Simulation summary

| Compound | System | Method | Remark | IP [eV] |
|---|---|---|---|---|
| platinum disulfide | free-standing 2D crystal, strained +4% along both in-plane axes | r²SCAN | - | 6.56 |
| lead(II) oxide | free-standing 2D crystal | HSE | - | 5.25 |
| ordered In0.5Ga0.5Se | free-standing 2D crystal | GGA-PBEsol | doubtful | 6.07 |
| BiSbI6 | free-standing 2D crystal, +2% uniaxial strain along the shortest lattice vector, other dimensions fixed | r²SCAN | - | 6.59 |
| W2Se3Te | sheet | GGA-PBEsol | doubtful | 4.84 |
| ordered GaSe0.5S0.5 | free-standing 2D crystal | MS2 | doubtful | 6.10 |
| Bi2ScSbSe2Te4 | sheet, +3% biaxial strain in its plane | GGA-PBE | doubtful | 5.63 |
| Ga6Te3Se2S | free-standing 2D crystal, +6% uniaxial strain along the shortest lattice vector | PBE+D3(BJ) | doubtful | 5.48 |
| ordered Ge0.5Sn0.5SSe | free-standing 2D crystal, -2.4% uniaxial strain along the shortest lattice vector | GGA-PBEsol | - | 5.65 |
| CdGeI6 | free-standing 2D crystal, strained +0.8% along both in-plane axes | GGA-PBE | - | 5.98 |
| ordered MoS1.5Se0.5 | free-standing 2D crystal, strained -1% along both in-plane axes | MS2 | doubtful | 5.64 |
| ordered W0.5Mo0.5Se0.5STe0.5 | free-standing 2D crystal | GGA-PBEsol | doubtful | 5.95 |
| boron antimonide | free-standing 2D crystal | HSE06@PBE | - | 4.64 |
| SnSSe | free-standing 2D crystal, +2.4% uniaxial strain along the shortest lattice vector | GGA-PBEsol | doubtful | 6.32 |
| Ge2MoCrSe6 | sheet | HSE | not the ground state | 6.20 |
| WSTe | free-standing 2D crystal, strained -1% along both in-plane axes | GGA-PBEsol | doubtful | 4.39 |
| antimony trisulfide | free-standing 2D crystal | HSE06@PBE | - | 5.67 |
| gallium(II) sulfide | free-standing 2D crystal | rSCAN | - | 6.49 |
| zinc oxide | free-standing 2D crystal | GGA-PBEsol | - | 4.21 |
| Ge2PBr | free-standing 2D crystal, strained +2% along both in-plane axes | optB88-vdW | - | 5.74 |
| ordered ZrNCl0.75Br0.25 | free-standing 2D crystal | GGA-PBE | doubtful | 6.49 |
| WSe2 | sheet | HSEsol | - | 5.60 |
| Bi2Se2Te | free-standing 2D crystal, strained +1.6% along both in-plane axes | HSE06@PBE | - | 6.23 |
| calcium hydride iodide | free-standing 2D crystal, at the lattice parameters of CaHBr | PBE+SOC | - | 5.90 |